Calculated properties

Task: estimate the DFT (PBEsol) result for Hg₃GeO₄ in P1, triclinic.
Answer: formation energy -0.80 eV per atom

Task: estimate the mBEEF result for Ta₂Ir₅RuGe₄ in I4/mmm, tetragonal (+1.6% (001) biaxial strain).
Answer: density of states within about 0.4 eV of the Fermi energy 0.534 states/eV per atom

Task: estimate the DFT (r2SCAN) result for Mg₂Pd₆B in Fm3̄m, cubic.
Answer: bulk modulus B 151 GPa

Q: What does DFT (PBEsol) give for MgCu₂O₃ in Pmmn, orthorhombic (+3% shear deformation between [100] and [001])?
A: The density of states within about 0.4 eV of the Fermi energy is 0.359 states/eV per atom, the strain energy is 1.493 meV/atom and the stress in shear is 1.607 GPa.

Task: estimate the r²SCAN+D3(BJ) result for CI₂Se₄ in Pna2₁, orthorhombic (at p = 2 GPa).
Answer: average volume per atom 27.0 Å3/atom

Task: estimate the GAM result for B6PAs3Sb2 in P3m1.
Answer: calculated minimum vertical band gap 1.316 eV

Task: estimate the PBEsol+DMFT result for PtCo₂PdNi₄ in P4̄m2, tetragonal.
Answer: calculated VBM–CBM gap 0.00 eV

Task: estimate the DFT (LDA) result for HgGaF5 in Immm (remark: doubtful: it includes the strain energy of another functional's geometry).
Answer: formation energy -2.23 eV per atom